First-principles data

GGA-PBEsol run on MgRu2B2 (P4/mbm) finished: magnetic moment per atom = 0.00 μB/atom
linear response in r2SCAN run on TmTa2B6 (P6/mmm, #191) finished: electron-phonon coupling constant λ = 0.41